Calculated properties

BaZnMnF6 (space group #149), (10-10)-oriented surface, terminated by 2 F over Mn and, on the other side, terminated by 2 F over Zn by r²SCAN+U → surface energy γ̄ (mean of top and bottom surfaces) 0.63 J/m^2, average isotropic surface stress (positive = tensile) 0.2 N/m
Y5Mg24 (space group I-43m), (211) surface, ending in 2 Mg over Y2Mg2 and, on the other side, ending in Y over 2 Mg by r2SCAN meta-GGA → surface energy γ̄ (mean of top and bottom surfaces) 0.94 J/m^2, average isotropic surface stress (positive = tensile) 0.4 N/m